Computed values

## monoclinic HfO<sub>2</sub>, H interstitial paired with a N interstitial, charge 0, atom: Hf with 7 O at 2.11 to 2.25 Å and 1 N at 2.20 Å, 2.2 Å from the defect
r2SCAN ΔSCF results
remark: such values missed their lab check, which had only other elements; the frozen core may make Hf's shifts 10 to 20% too large
ΔBE(Hf 4f) vs. defect-free bulk: 0.01 eV
Hf 4f BE shift due to initial-state effects, relative to the perfect lattice: 0.10 eV
final-state contribution to the Hf 4f core-level shift relative to the perfect crystal: -0.09 eV